{"compound": "magnesia (MgO)", "system": "Sc–Sc complex (Sc_Mg–Sc_Mg), charge +1, spin 1/2, about D2h symmetry, nucleus: O with 4 Mg at 2.06 to 2.16 Å and 2 Sc at 2.15 to 2.16 Å, 2.15 Å from the atom with the most spin, mean of 2 alike", "method": "PBEsol on HSE06 geometries", "remark": "the sign means little, as η is near 1", "¹⁷O NQCC [MHz]": -1.00}
{"compound": "monoclinic HfO2", "space_group": "P21/c", "system": "In on Hf's site next to Ta on Hf's site, charge +1, spin 1/2, about C1 symmetry, nucleus: O with 3 Hf at 2.04 to 2.19 Å, 2.7 Å from the atom with the most spin", "method": "DD-PBE0 on HSE06 geometries", "remark": "the sign means little, as η is near 1", "¹⁷O NQCC [MHz]": -1.65}
{"compound": "alpha-aluminium oxide", "system": "Ca–Si complex (Ca_Al–Si_Al), charge +2, spin 1, about C1 symmetry, nucleus: O with 3 Al at 1.86 to 1.93 Å and 1 Ca at 2.14 Å, 2.15 Å from the atom with the most spin", "method": "r2SCAN on HSE06 geometries", "¹⁷O NQCC [MHz]": -5.18, "Voronoi atomic spin population ρ [electrons]": 0.365}
{"compound": "m-zirconium oxide", "system": "C–Si complex (C_O–Si_Zr), charge +1, spin 1/2, on the O site with 4 Zr at a mean 2.21 Å, about C1 symmetry, nucleus: O with 3 Zr at 2.06 to 2.18 Å, 2.86 Å from the atom with the most spin", "method": "r2SCAN on HSE06 geometries", "remark": "this charge is never the stable one", "¹⁷O NQCC [MHz]": 0.93, "Voronoi atomic spin population ρ [electrons]": 0.011}
{"compound": "beta-Ga2O3", "space_group": "C2/m", "system": "In on Ga's site next to S on O's site, charge +1, spin 1/2, on the O site with 3 Ga at a mean 1.91 Å and the Ga site with 6 O at a mean 2.00 Å, about C1 symmetry, nucleus: O with 3 Ga at 1.89 to 2.09 Å, 2.39 Å from the atom with the most spin", "method": "PBEsol on HSE06 geometries", "remark": "this charge is never the stable one; the sign means little, as η is near 1", "¹⁷O NQCC [MHz]": 3.87}
{"compound": "HfSiO4", "space_group": "I41/amd", "system": "P on Si's site next to Ti on Hf's site, charge 0, spin 1/2, about C2v symmetry, nucleus: O with 1 Si at 1.62 Å, 1 Hf at 2.10 Å and 1 Ti at 2.14 Å, 2.14 Å from the atom with the most spin, mean of 2 alike", "method": "r2SCAN on HSE06 geometries", "remark": "the sign means little, as η is near 1", "¹⁷O NQCC [MHz]": -2.60}
{"compound": "HZO (HfZrO4)", "space_group": "Pc", "system": "Ta–O complex (Ta_Hf–O_i), polar orthorhombic phase, Hf and Zr in alternate (001) planes, charge -2, spin 1/2, about C1 symmetry, nucleus: O with 2 Zr at 2.01 to 2.17 Å and 1 Ta at 2.10 Å, 2.1 Å from the atom with the most spin", "method": "r2SCAN on HSE06 geometries", "¹⁷O NQCC [MHz]": 2.39, "Voronoi atomic spin population ρ [electrons]": 0.043}
{"compound": "tetragonal germanium oxide", "system": "Ni replacing Ge (Ni_Ge), charge -1, spin 1/2, about D2h symmetry, nucleus: O with 2 Ge at 1.81 Å and 1 Ni at 2.00 Å, 2.0 Å from the atom with the most spin, mean of 2 alike", "method": "r2SCAN on HSE06 geometries", "¹⁷O NQCC [MHz]": 7.57, "Voronoi atomic spin population ρ [electrons]": 0.071}